Computed values

rev-vdW-DF2 predicts that the reaction Ti(NH2)Br4* → TiBr4* + NH2* on N/Ti-terminated TiN(100) has a length of the breaking Ti-N bond in the transition state of 2.93 Å, a modulus of the imaginary harmonic frequency of the transition structure on a rigid slab of 157 1/cm, a net QTAIM charge on the adsorbate in the transition state of -1.19 e and a zero-point energy contribution to the forward activation barrier of -0.01 eV.